| Formula | Space group | System | experimental value | Theory | Remark | Result |
|---|---|---|---|---|---|---|
| CdHgSe2 | P3m1 | (11-20) surface, 6.5 Å film | - | PBEsol | - | VBM depth below vacuum 5.67 eV |
| titanium vanadium oxide TiVO4 | Pmn2_1, orthorhombic | (100) slab, 3.7 Å film | - | PBEsol | - | calculated electronic band gap 0.00 eV |
| hafnium zirconium selenide Hf2ZrSe6 | R-3, rhombohedral | 2D slab, 2 layers | - | HSE06@PBE | - | VBM depth below vacuum 5.89 eV |
| L12 Pd3Sn | - | neutral interstitial tin (Sn_i), 32-atom cell | - | PBE | - | calculated HOMO-LUMO gap 0.000 eV |
| Ta-Ti-Ru compound TaTiRu2 | - | (110) thin film, about 9 Å thick, with Ni for the outermost Ru | - | r2SCAN | - | work function Φ 4.14 eV |
| hafnium tin oxide HfSnO4 | P-42_1m, tetragonal | (100) slab, 9.7 Å film | - | r2SCAN | - | EA 5.35 eV |
| BiSbTe3 | R3m, rhombohedral | 2D slab, 3 layers | - | PBE+D3 | - | direction-averaged hole mass mh (harmonic mean) 0.317 mₑ |
| CoRu2Al3 | P-3m1 | - | - | r2SCAN | - | V/N 12.7 Å³ per atom |
| PdTaNbSe6 | Cm | sheet, 1 layer | - | PET-OMAD-S (machine-learned potential) | doubtful: it includes the strain energy of another functional's geometry | enthalpy of formation -0.68 eV per atom |
| rubidium mercury arsenide RbHg4As3 | P4/mmm, tetragonal | - | - | LAK | - | DOS near EF (about ±0.4 eV) 0.330 states/eV per atom |
| indium gallium aluminum oxide InGaAl2O6 | Cm, monoclinic | - | - | PBEsol | - | V/N 11.0 Å³ per atom |
| rock-salt NbC | Fm-3m | (110) surface, 12.6 Å film | - | PBE | - | DOS near EF (about ±0.2 eV) 0.439 states/eV per atom |
| tin silicide Sn7Si | P-43m, cubic | - | - | PBE | - | enthalpy of mixing ΔH_mix with respect to pure Fd-3m silicon and Fd-3m tin 61.70 meV per atom |
| Ag-Al compound AgAl | R-3m, rhombohedral | (11-20) slab, 8.9 Å film | - | PBE | - | specific surface energy 0.84 J m-2 |
| zinc-blende ScN | - | neutral scandium vacancy (V_Sc), 32-atom cell | undoped ScN (Fm-3m): band gap = 0.9 eV | HSE06 | - | calculated maximum gap around the Fermi energy 1.448 eV; calculated HOMO-LUMO gap 0.861 eV; total magnetic moment per cell 3 Bohr magnetons; maximum spin magnetic moment on a single atom 0.456 Bohr magnetons |
| (110) β-GaN surface | - | 11.1 Å film | - | PBEsol+D3 | doubtful: it includes the strain energy of another functional's geometry | specific surface energy 2.28 J m-2 |
| niobium rhenium silicide NbReSi | P31m, trigonal | - | - | r2SCAN | - | DOS near EF (about ±0.4 eV) 0.539 states/eV per atom |
| fluorite-type NiSi2 | - | copper on the nickel site (Cu_Ni), 1 in 8 | - | PBE | - | DOS near EF (about ±0.4 eV) 0.307 states/eV per atom |
| (100) rutile-type RuO2 surface | - | 8.9 Å film | - | AM05 | - | DOS near EF (about ±0.2 eV) 0.559 states/eV per atom |
| (100) AlPO4 surface | I-4, tetragonal | 7.6 Å film | - | PBEsol | - | EA 4.71 eV |
| LiSbO2 | P4mm, tetragonal | 2D slab, 1 layer | - | MACE-MPA-0 (machine-learned potential) | doubtful: it includes the strain energy of another functional's geometry | enthalpy of formation -1.66 eV per atom |
| (10-10) Mg3SSe2 surface | P-3m1, trigonal | 6.6 Å film | - | r2SCAN | - | EA 3.19 eV |
| Mn3InC | Pm-3m | - | - | r2SCAN | doubtful | vL (polycrystal) 5.832 km s⁻¹; vt (polycrystal) 3.424 km s⁻¹; Debye temperature ΘD from the average sound velocity 474.3 K |
| cesium iodide CsI3 | Pnma, orthorhombic | (001) slab, 10.1 Å film | - | PBE+D3(BJ) | - | VBM depth below vacuum 5.91 eV |